Calculated properties

crystal  case  theory  remark  result
rearranged OH-terminated amorphous InGaZnO₄ with 5.2 OH/nm² replaced by Br  A = 1.16 nm² per surface cell  r2SCAN+rVV10  a rebuilt layer, which a real surface needn't reach; one patch of a glass that a learned potential made  Q_Bader (mean, before modification) of surface In that ends up bonded to 2 added Br 1.98 e; mean Bader charge of surface In bonded to 2 added Br, after modification 1.79 e; mean interatomic distance, prior to modification, along the In–O back bonds that stay intact, for surface In binding 2 added Br 2.193 Å; d_bb(In–O), mean over intact back bonds, after modification, surface In bonded to 2 added Br 2.126 Å
α-cristobalite SiO2(101) with 4.9 single silanols per nm²  Si atom (in C2H9N2Si; bonded to N and 2 C, and to O of the surface) of the adsorbed product of the step O-SiMe2(NMe2)* + N2H4 → O-SiMe2(NHNH2)* + HNMe2 (earlier: SiMe2(NMe2)2 binds at O-H and loses NMe2 as HNMe2), coverage 0.61 per nm²  r2SCAN ΔSCF on r2SCAN+rVV10 geometries  not checked against measurements; the product may have lower forms  Si 2p3/2 core-level shift relative to Si bonded to 2 N and 2 C in gas-phase SiMe2(NMe2)2 1.01 eV; initial-state part of the Si 2p3/2 shift (relative to Si bonded to 2 N and 2 C in gaseous SiMe2(NMe2)2) 1.34 eV; final-state (screening) part of the Si 2p3/2 shift (relative to Si bonded to 2 N and 2 C in gaseous SiMe2(NMe2)2) -0.33 eV